DFT results

GGA-PBEsol gives hexagonal ordered AlIn0.5Ga0.5O3 (space group P-6m2) (under 6 GPa pressure) a lattice parameter along the a axis of 3.225 Å, a length of lattice vector c of 11.74 Å, a density of 5.256 g/cc, a mean NN distance of 1.956 Å and an average Al-site bond length (6 nearest neighbors) of 2.050 Å.
GGA-PBE predicts that rhombohedral Ag2ZrWS6 (space group R3) has a cell volume per atom of 21 Å³/atom.
HSE gives tetragonal ordered Hf0.5Ti0.5O2 (space group P-42_1m) (+2.4% (001) biaxial strain) a theoretical smallest direct gap of 4.093 eV.
GGA-PBEsol gives fluorite zirconium oxide (remark: without LO-TO splitting) a top zone-centre optical mode of 566 cm-1. When ZrO2 (monoclinic, P21/c) is measured, the highest zone-centre phonon is 757 cm⁻¹ (highest Raman-active mode, Raman spectroscopy).